Crystal & Space group & System & Method & Result \\
\hline
orthorhombic PtBiSe & Pmn2_1, orthorhombic & +1.5% [001]/[100] shear strain & DFT-r2SCAN & average nearest-neighbor distance 2.644 Å; shortest bond length from Pt to its first coordination sphere 2.594 Å; maximum distance from Pt to its first-shell neighbors 2.749 Å \\
monoclinic tetracyanoethylene & P2_1/c, monoclinic & (010) plane strained biaxially by +1.6%, remaining dimensions unchanged & HSE06+D3(BJ) & calculated lowest direct bandgap 3.092 eV \\